- Li1 Mo1 Ta2 (P4/mmm): GGA-PBEsol θ_D from the mean sound velocity 303.1 K